First-principles data

B3LYP-D4/C-PCM predicts that the intermediate in the aqueous oxidation of the Si-Si bond of SiH(OH)-SiH2 in the ring SiH(OH)(SiH2)4 (a cluster model of amorphous silicon) by H2O2 (3 further explicit waters, etchant at 1 mol/L, multistep oxidation; at this point: adduct) has a distance between the central Si and the leaving Si of 2.417 Å.
rev-vdW-DF2 gives the splitting of surface-bound MoN into adsorbed molybdenum and nitrogen atoms on Mo(111) (remark: this method missed its lab check) a forward barrier E_a,fwd, referenced to the adsorbed reactant of 0.79 eV.
PBEsol with a finer k-mesh on r2SCAN+rVV10 geometries predicts that a shorted capacitor of wurtzite AlN (0001) between Ti-ended TiN(111) electrodes (16 cation planes thick, rock-salt TiN strained to fit the film, abrupt single-domain model) (remark: the same calculation in r2SCAN+rVV10 missed its lab check; sensitive to spin; includes any change in the interface's bonding) has a ΔΦ_B for electrons (P away from electrode − P toward electrode) of -0.28 eV.
scalar-relativistic r2SCAN predicts that a two-atom system of uncharged Ar and Ti in free space (lowest electronic state found, the interaction energy over the bare nuclei's repulsion) (remark: not checked against measurements; r2SCAN's free Ti atom has a configuration that isn't the lowest in CCSD(T)) has a screening function φ(1.4 Å) of 0.00468, a screening function φ(1.5 Å) of 0.00346, a screening function φ(1.6 Å) of 0.00253, a screening function φ(1.8 Å) of 0.00133, a screening function φ(2 Å) of 0.000653 and a screening function φ(2.2 Å) of 0.000310.
PBEsol + Boltzmann transport with a constant relaxation time gives Al2Ti5C3 MAX phase (r2SCAN structure) (remark: the same calculation in r2SCAN missed its lab check on Hall coefficients for a constant mean free path; so anisotropic that a polycrystal's value can lie far from the mean) a low-field ordinary Hall constant at 295 K for a field applied along the a direction (positive if hole-like) of -2.68 ×10⁻¹⁰ m³/C, a low-field ordinary R_H (295 K, H ∥ c) of 2.15 ×10⁻¹⁰ m³/C and a low-field ordinary Hall constant at 295 K, averaged over field directions (positive if hole-like) of -1.07 ×10⁻¹⁰ m³/C.
scalar-relativistic r2SCAN gives a two-atom system of uncharged Br and Bi in free space (lowest electronic state found) a highest occupied molecular orbital energy at a separation of 1.4 Å of -3.79 eV, a highest occupied molecular orbital energy at a separation of 1.5 Å of -3.89 eV, a highest occupied molecular orbital energy at a separation of 1.6 Å of -3.99 eV, a highest occupied molecular orbital energy at a separation of 1.8 Å of -4.25 eV, a highest occupied molecular orbital energy at a separation of 2 Å of -4.55 eV and a highest occupied molecular orbital energy at a separation of 2.2 Å of -4.88 eV.
DFT (PBEsol) gives sulfur interstitial at the 60-degree dislocation with a 1/2⟨110⟩ Burgers vector in cubic Rh (Fm-3m) (Burgers vector 1/2⟨110⟩, line along ⟨110⟩, glide plane (111), one defect per 8.0 Å of line) a S nearest-neighbour distance in bulk of 2.12 Å and a Löwdin atomic charge on S (bulk) of 0.47 e.
LAK on r2SCAN geometries predicts that an H atom (neighbours Zn at 1.74 Å (which has 3 O), Zn at 1.77 Å (3 O), Zn at 2.15 Å (3 O); nearest O at 2.95 and 3.02 Å) at an O vacancy holding one H (charge +1; as H on metal; the missing O was bonded to 4 Zn; nearest metals Zn at 2.0 Å, Zn at 2.0 Å, Zn at 2.0 Å, Zn at 3.0 Å and Zn at 3.4 Å) in amorphous mixed oxide of indium, gallium and zinc in the atomic proportions 1:1:4 (remark: such values missed their lab check, which had only other elements; a learned potential made the glass) has a quadrupolar coupling C_Q(²H) of -0.038 MHz and an asymmetry parameter of the nuclear quadrupole interaction of 0.56.
ωB97X-D3(BJ) gives gaseous Ag(allyl) (name: (allyl)silver) a Hirshfeld partial charge on silver of 0.28 e and a stockholder (Hirshfeld) charge of the coordinated allyl of -0.28 e.
hybrid DFT (HSE06) predicts that Re on In's site in bixbyite In2O3 (Ia-3) (on the 24d site with 6 O neighbours at a mean 2.19 Å) (remark: a lower state may be missing; spin-orbit coupling matters here, and is left out; less sure for a partly filled d or f shell; the host's gap may be too narrow) has a (4+/3+) defect level above the top of the valence band of 0.69 eV, a (4+/3+) defect level below the bottom of the conduction band of 1.92 eV, a (3+/2+) defect level above the top of the valence band of 1.56 eV and a (3+/2+) defect level below the bottom of the conduction band of 1.04 eV.
r2SCAN + T-matrix and Boltzmann transport gives interstitial C in cubic BN (F-43m) (charge +1, 1 unpaired electron, no free-carrier scattering, 1e20 defects/cm³) (remark: this method missed its lab check on dopants that give free carriers; the defect's scattering is probably a little low; leaves out scattering by the defect's spin or reorientation) a mean defect scattering rate of 3 THz phonons of 0.31 ns⁻¹, a mean defect scattering rate of 4 THz phonons of 1.1 ns⁻¹, a mean defect scattering rate of 6 THz phonons of 8.0 ns⁻¹, a mean defect scattering rate of 8 THz phonons of 45 ns⁻¹, a mean defect scattering rate of 12 THz phonons of 210 ns⁻¹ and a mean defect scattering rate of 16 THz phonons of 150 ns⁻¹.
B2GP-PLYP-D3(BJ)//ωB97X-D3(BJ) gives the gas-phase ion-pair formation e⁻ + Ta(NtBu)(OH)3 → Ta(NtBu)(OH)2⁺ + OH⁻ + e⁻ (remark: not checked against measurements) a thermochemical onset at 0 K of 10.50 eV.